Calculated properties

## SnGeSi6 (space group P-42m), -2.4% biaxial strain in the (001) plane
r²SCANh results
calculated smallest direct gap: 0.466 eV

## Al3 Au4 Sn1 (space group #229)
PET-OMat-S (machine-learned potential) results
formation energy: -0.12 eV per atom

## Mo1 Rh2 W1 (space group #123)
hybrid DFT (HSE06) results
remark: without LO-TO splitting
highest zone-center phonon frequency: 229 cm⁻¹

## I1 In1 O6 Sr1 (space group #149)
GAM results
elastic constant C13: 42.85 GPa
elastic constant C33: 91.07 GPa
elastic constant C44: 34.31 GPa
Poisson's ratio (Hill average): 0.291
longitudinal speed of sound in a polycrystal: 5.142 km/s
transverse speed of sound in a polycrystal: 2.792 km/s

## AlGa3O4 (space group C2)
DFT (PBEsol) results
lowest optical phonon at the zone centre (negative if imaginary): 98.03 cm⁻¹
mean electronic relative permittivity: 4.685
long-wavelength refractive index (mean over directions): 2.165

## InAl2P3 (space group I-4m2), at 4 GPa
PET-OMAD-S (machine-learned potential) results
mean lattice thermal conductivity at 300 K: 24.41 W/(m K)
lattice thermal conductivity across the c axis at 300 K: 28.45 W/(m K)
mean lattice thermal conductivity at 300 K with a single isotope of each element: 24.45 W/(m K)

## MgCN2 (space group R-3m), -1% uniaxial strain along [11-20]
DFT (PBEsol) results
remark: doubtful
lattice thermal conductivity along the c axis at 300 K: 25.65 W/(m K)

## Al1 Ga1 N1 P1 (space group #156), -2.25% uniaxial strain along [11-20]
DFT (r2SCAN) results
remark: without LO-TO splitting
highest zone-center phonon frequency: 734 cm⁻¹